compound	functional	remark	result
Ru(PF$_{2}$)$_{2}$* → Ru(PF$_{2}$)* + PF$_{2}$* on Ru(0001)	rev-vdW-DF2	the saddle has no imaginary mode on a rigid slab	length of the breaking Ru-P bond in the transition state 3.43 Å; net Bader charge of the adsorbate at the transition state -0.23 e; ZPE correction to the forward barrier 0.00 eV
the reaction Ru(PF3)2* → Ru(PF3)* + PF3* on Al-terminated RuAl(100)	rev-vdW-DF2	-	length of the breaking Ru-P bond in the transition state 3.68 Å; abs(ν$_{imag}$) at the TS, rigid slab 42 cm-1; net Bader charge of the adsorbate at the transition state -2.09 e; ZPE correction to the forward barrier -0.04 eV
RuH(PF$_{3}$)$_{3}$* ⟶ RuH(PF$_{3}$)$_{2}$* + PF$_{3}$* dissociation on the mixed Ru/Si-terminated (110) facet of RuSi (CsCl type)	rev-vdW-DF2	-	length of the breaking Ru-P bond in the transition state 2.47 Å; abs(ν$_{imag}$) at the TS, rigid slab 56 cm-1; net Bader charge of the adsorbate at the transition state -0.49 e; ZPE correction to the forward barrier -0.01 eV